The (100) surface of TiSn2O6 (space group P42/mnm) was studied in r2SCAN, where its surface energy equals 1.24 J/m2.
Within r2SCAN, KBiW2O8 (space group C2/c) is found to have a ρ of 7.46 g/cm³, an energy above the lowest-energy combination of other phases of -13 meV/atom and a cohesive energy per atom of 5.66 eV per atom. Experimentally, it has a density of 7.51 g/cm³ (single crystal, calculated from the unit cell, X-ray density).